Simulation summary

With DFT (PBEsol), we obtain for the band of the C-H stretch of CH3 bonded to C (the higher in wavenumber of 2 such; one mode per cell) at the reacting site after the step ZnEt2 → ZnEt* + Et* on Mo(110) with no preadsorbed species (1.1 nm² per periodic cell) (remark: such values missed their lab check in r2SCAN+rVV10; the product may have lower forms) a vibrational frequency in the harmonic approximation of 2976 cm^-1.
With r2SCAN ΔSCF on r2SCAN+rVV10 geometries, we obtain for a surface F atom (bonded to Al; 0.1 Å below the adsorbate-free surface's top heavy atom; F-Al 1.66 Å; one of 3 alike) beside intact adsorbed SiMe3Cl on AlN(0001), with three F for every four top Al atoms (coverage 1.00 per nm²) (remark: its lab check passed, but had no case like this; the slab has an unscreened polarization field; the slab's own field lowers the top's lines by roughly 0.55 eV against the substrate's; at best metastable, as a reacted form is lower; a bond of the surface opens) an EB(F 1s) (adsorbate-free surface E_vac = 0, calibrated to one experimental line) of 690.19 eV.